First-principles data

When Hg2Al3GaSe4 [Cm] is calculated with DD-RSH-CAM (remark: doubtful: the cells may differ in a second way, such as a distortion that only some of them made, so their differences needn't come from the stated change), the calculated electronic band gap is 1.8 eV.
When Mo3W2Al [P4/mmm, no. 123] is calculated with r²SCAN, the ab-plane electron-phonon resistivity at room temperature is 51.17 μΩ cm, the c-axis resistivity due to electron-phonon scattering at room temperature is 123.4 μΩ cm, the electron-phonon coupling constant λ is 0.927 and the mean free path l_e of conduction electrons at room temperature is 2.226 nm.